DFT results

Calculations on an O atom (bonded to 1 Ga and 2 Zn; to 1 In, 1 Ga and 2 Zn without the defect; 2.46 Å from the defect) at an O vacancy (charge +2; the missing O was bonded to 1 Ga and 2 Zn; nearest metals Zn at 2.2 Å, Zn at 2.4 Å, Ga at 2.5 Å, Ga at 2.7 Å and Ga at 2.7 Å) in InGaZnO₄ quenched into the amorphous state at 270 K ps⁻¹ with r²SCAN (remark: not checked against measurements; a learned potential made the glass; includes a lasting rearrangement of the glass; without the cell's charged background, about 0.2 eV higher per unit of positive charge; with the core hole its sign may differ) yield an initial-state O 1s binding-energy shift (relative to its element's mean in the defect-free film) of 0.65 eV and an initial-state O 1s binding-energy shift (relative to the same atom without the defect) of 0.18 eV.
Calculations on a Hf atom (in C7H13HfN2; bonded to 2 N and 5 C, and to O of the surface) of the adsorbed product of the step O-Hf(C5H5)(NMe2)2* + NH3 → O-Hf(C5H5)(NH2)(NMe2)* + HNMe2 (earlier: HfCp(NMe2)3 binds at O-H and loses NMe2 as HNMe2) on silanol-terminated SiO₂ (α-cristobalite, (101) face) with 4.9 single ≡Si–OH sites per nm² (coverage = 0.61/nm2) with PBEsol ΔSCF on r2SCAN+rVV10 geometries (remark: its lab check passed, but had no case like this; its calibration, in a metal, may not carry over; the product may have lower forms; less sure for a transition metal in a compound) yield a core-level Hf 4f7/2 binding energy (from the vacuum level of the adsorbate-free surface, calibrated to one measured line) of 21.42 eV.
With RPBE, we obtain for carbon hopping between interstitial positions in nickel (space group Fm-3m) (ferromagnetic phase, highest saddle-point configuration of the 3D diffusion pathway, 4 Ni in the first shell of C) a Bader charge of C of -0.54 e, a Bader volume of C of 7.7 Å³, a magnetic moment of C of 0.03 μB and a change in total magnetic moment from the perfect crystal of -3.0 μB.
Calculations on Ti at the Σ9 symmetric tilt grain boundary with [1-10] tilt axis and (221) habit plane in fcc Rh (solute at the most compressed Rh site of the GB, 1 atom per 0.87 nm²) with r²SCAN (remark: this method missed its lab check) yield a segregation energy from a substitutional site in bulk Rh (negative if bound) of 0.04 eV.